Crystal, System, Theory, Remark, Result
amorphous oxide with a metal composition of In:Ga:Zn = 3:2:1, "In atom (bonded to 6 O; 3.78 Å from the defect) at an O vacancy holding one H (charge -1; as H on metal; the missing O was bonded to 2 In, 1 Ga and 1 Zn; nearest metals Ga at 1.6 Å, In at 2.1 Å, In at 2.2 Å, Zn at 2.9 Å and Zn at 3.0 Å)", HSE06 on r²SCAN geometries, "such values missed their lab check, which had only other elements; a learned potential made the glass; it may ionize in a larger cell; metals trap two of the electrons, and in HSE06 such forms are almost never as stable as charge +1; the sign means little, as η is near 1", C_Q(¹¹⁵In) 208 MHz
amorphous In-Zn-O with In:Zn = 2:1, "In atom (bonded to 6 O at 2.12 to 2.52 Å), defect-free quenched configuration #8", r2SCAN, "such values missed their lab check, which had only other elements; a learned potential made the glass; the sign means little, as η is near 1", C_Q(¹¹⁵In) 108 MHz; quadrupolar asymmetry 0.95
amorphous oxide with a metal composition of In:Ga:Zn = 4:1:1, "In atom (bonded to 6 O at 2.08 to 2.54 Å), defect-free quenched configuration #7", r2SCAN, "such values missed their lab check, which had only other elements; a learned potential made the glass", C_Q(¹¹⁵In) 204 MHz; quadrupolar asymmetry 0.76
amorphous In-Ga-Zn oxide (In:Ga:Zn = 3:1:1), "In atom (bonded to 5 O; 3.61 Å from the defect) at an O vacancy with one H 2.9 Å away (charge -1; as H on metal; the missing O was bonded to 2 In, 1 Ga and 1 Zn; the metals nearest to the vacant site are In at 1.4 Å, Ga at 1.7 Å, In at 2.5 Å, Zn at 2.5 Å and In at 3.6 Å)", LAK on r²SCAN geometries, "such values missed their lab check, which had only other elements; a learned potential made the glass; metals trap two of the electrons, and in HSE06 such forms are almost never as stable as charge +1", C_Q(¹¹⁵In) -251 MHz
amorphous oxide with a metal composition of In:Ga:Zn = 2:3:1, "In atom (bonded to 5 O; 3.94 Å from the defect) at interstitial H (charge +1; as a hydroxyl; nearest metals Ga at 2.5 Å, Zn at 2.6 Å, Zn at 2.8 Å, In at 2.9 Å and In at 2.9 Å)", HSE06 on r²SCAN geometries, "such values missed their lab check, which had only other elements; a learned potential made the glass", C_Q(¹¹⁵In) 229 MHz
amorphous In-Ga-O with In:Ga = 1:2, "In atom (bonded to 5 O at 2.05 to 2.24 Å), defect-free quenched configuration #6", r2SCAN, "such values missed their lab check, which had only other elements; a learned potential made the glass", C_Q(¹¹⁵In) -282 MHz; quadrupolar asymmetry 0.89
amorphous In-Zn oxide (In:Zn = 5:1), "In atom (bonded to 5 O at 2.07 to 2.20 Å), defect-free, quenched sample 6", r2SCAN, "such values missed their lab check, which had only other elements; a learned potential made the glass", C_Q(¹¹⁵In) -141 MHz; quadrupolar asymmetry 0.71
amorphous In-Ga-Zn oxide (In:Ga:Zn = 5:1:3), "In atom (bonded to 5 O at 2.04 to 2.29 Å), defect-free, quenched sample 5", r2SCAN, "such values missed their lab check, which had only other elements; a learned potential made the glass", C_Q(¹¹⁵In) -255 MHz; quadrupolar asymmetry 0.68
am-In2O3, "In atom (bonded to 6 O at 2.12 to 2.23 Å) (the lower in coupling of 2 such), defect-free quenched configuration #6", HSE06 on r²SCAN geometries, "such values missed their lab check, which had only other elements; a learned potential made the glass; the sign means little, as η is near 1", C_Q(¹¹⁵In) -126 MHz
amorphous In-Ga oxide (In:Ga = 3:1), "In atom (bonded to 6 O; to 5 O without the defect; 3.92 Å from the defect) at an O vacancy holding two H (charge +2; as one H on metal and a hydroxyl; the missing O was bonded to 4 In; nearest metals In at 2.2 Å, In at 2.2 Å, In at 2.2 Å, In at 2.7 Å and In at 3.8 Å)", LAK on r²SCAN geometries, "such values missed their lab check, which had only other elements; a learned potential made the glass; the sign means little, as η is near 1", C_Q(¹¹⁵In) -297 MHz
amorphous In-Ga-Zn oxide (In:Ga:Zn = 1:2:1), "In atom (neighbours O at 2.05, 2.17, 2.26 and 2.31 Å; H at 1.75 Å; nearest metal Ga at 2.92 Å; 1.75 Å from the defect) at an O vacancy holding one H (charge -1; as H on metal; the missing O was bonded to 2 In and 1 Ga; nearest metals Zn at 1.6 Å, Ga at 1.7 Å, In at 2.3 Å, In at 2.5 Å and In at 3.7 Å)", HSE06 on r²SCAN geometries, "such values missed their lab check, which had only other elements; a learned potential made the glass; metals trap two of the electrons, and in HSE06 such forms are almost never as stable as charge +1", C_Q(¹¹⁵In) -434 MHz; quadrupolar asymmetry 0.70
amorphous InGaZnO4 with a low mass density of 5.24 g cm⁻³, "In atom (bonded to 4 O; 3.14 Å from the defect) at an O vacancy with one H 2.1 Å away (charge -1; as H on metal; the missing O was bonded to 2 Ga and 1 Zn; the metals nearest to the vacant site are Ga at 1.4 Å, Ga at 1.4 Å, Zn at 1.9 Å, Ga at 3.8 Å and In at 3.8 Å)", HSE06 on r²SCAN geometries, "such values missed their lab check, which had only other elements; a learned potential made the glass; metals trap two of the electrons, and in HSE06 such forms are almost never as stable as charge +1", C_Q(¹¹⁵In) 238 MHz
amorphous In-Zn-O with In:Zn = 1:3, "In atom (bonded to 5 O; 2.94 Å from the defect) at an O vacancy holding one H (charge -1; as H on metal; the missing O was bonded to 1 In and 3 Zn; nearest metals In at 1.5 Å, Zn at 1.8 Å, Zn at 1.9 Å, Zn at 2.2 Å and In at 3.3 Å)", HSE06 on r²SCAN geometries, "such values missed their lab check, which had only other elements; a learned potential made the glass; it may ionize in a larger cell; metals trap two of the electrons, and in HSE06 such forms are almost never as stable as charge +1", C_Q(¹¹⁵In) -230 MHz
amorphous In-Ga oxide (In:Ga = 2:1), "In atom (bonded to 6 O at 2.09 to 2.42 Å), defect-free, quenched sample 8", r2SCAN, "such values missed their lab check, which had only other elements; a learned potential made the glass", C_Q(¹¹⁵In) -233 MHz; quadrupolar asymmetry 0.83
amorphous oxide with a metal composition of In:Ga:Zn = 1:3:2, "In atom (bonded to 5 O; 3.95 Å from the defect) at an O vacancy (charge 0; the missing O was bonded to 2 Ga and 1 Zn; nearest metals Ga at 1.5 Å, Ga at 1.5 Å, Zn at 2.0 Å, Ga at 2.9 Å and Zn at 3.5 Å)", LAK on r²SCAN geometries, "such values missed their lab check, which had only other elements; a learned potential made the glass", C_Q(¹¹⁵In) 268 MHz
amorphous oxide with a metal composition of In:Ga:Zn = 3:1:2, "In atom (with a share of the trapped electrons; neighbours O at 2.28, 2.30, 2.30 and 2.45 Å; nearest metal Zn at 3.21 Å; 1.8 Å from the defect) at an O vacancy with one H 2.1 Å away (charge -1; as H on metal; the missing O was bonded to 3 In; the metals nearest to the vacant site are In at 1.8 Å, In at 2.1 Å, In at 2.5 Å, In at 3.7 Å and In at 3.7 Å)", HSE06 on r²SCAN geometries, "such values missed their lab check, which had only other elements; a learned potential made the glass; the structure isn't a minimum in HSE06; it may ionize in a larger cell; metals trap two of the electrons, and in HSE06 such forms are almost never as stable as charge +1", C_Q(¹¹⁵In) -220 MHz; quadrupolar asymmetry 0.77
amorphous In-Ga-Zn oxide (In:Ga:Zn = 2:1:2), "In atom (bonded to 5 O; 3.99 Å from the defect) at interstitial H (charge +1; as a hydroxyl; nearest metals Zn at 2.5 Å, In at 2.6 Å, In at 2.7 Å, Zn at 2.9 Å and In at 3.1 Å)", LAK on r²SCAN geometries, "such values missed their lab check, which had only other elements; a learned potential made the glass", C_Q(¹¹⁵In) -199 MHz
amorphous In-Ga-O with In:Ga = 1:1, "In atom (bonded to 6 O; to 5 O without the defect; 2.91 Å from the defect) at interstitial H (charge -1; as a hydroxyl; nearest metals Ga at 2.6 Å, In at 2.7 Å, In at 2.9 Å, In at 2.9 Å and Ga at 2.9 Å)", r2SCAN, "such values missed their lab check, which had only other elements; a learned potential made the glass; metals trap two of the electrons, and in HSE06 such forms are almost never as stable as charge +1", C_Q(¹¹⁵In) 309 MHz; quadrupolar asymmetry 0.89
amorphous In-Zn-O with In:Zn = 1:2, "In atom (bonded to 6 O at 2.15 to 2.48 Å), defect-free quenched configuration #5", r2SCAN, "such values missed their lab check, which had only other elements; a learned potential made the glass", C_Q(¹¹⁵In) 251 MHz; quadrupolar asymmetry 0.45
amorphous In-Ga-Zn oxide (In:Ga:Zn = 2:1:3), "In atom (bonded to 6 O at 2.12 to 2.30 Å) (the higher in coupling of 2 such), defect-free, quenched sample 3", r2SCAN, "such values missed their lab check, which had only other elements; a learned potential made the glass", C_Q(¹¹⁵In) 221 MHz; quadrupolar asymmetry 0.09
amorphous In-Zn-O with In:Zn = 1:1, "In atom (bonded to 5 O; 3.02 Å from the defect) at interstitial H (charge +1; as a hydroxyl; nearest metals Zn at 2.5 Å, Zn at 2.5 Å, In at 2.7 Å, In at 3.0 Å and In at 3.0 Å)", HSE06 on r²SCAN geometries, "such values missed their lab check, which had only other elements; a learned potential made the glass", C_Q(¹¹⁵In) 160 MHz
amorphous oxide with a metal composition of In:Ga:Zn = 10:1:1, "In atom (bonded to 4 O; to 5 O without the defect; 3.29 Å from the defect) at interstitial H (charge -1; as a hydroxyl; nearest metals In at 2.4 Å, In at 2.5 Å, In at 2.7 Å, In at 2.9 Å and Ga at 3.2 Å)", r2SCAN, "such values missed their lab check, which had only other elements; a learned potential made the glass; it may ionize in a larger cell; metals trap two of the electrons, and in HSE06 such forms are almost never as stable as charge +1; includes a lasting rearrangement of the glass", C_Q(¹¹⁵In) -234 MHz; quadrupolar asymmetry 0.58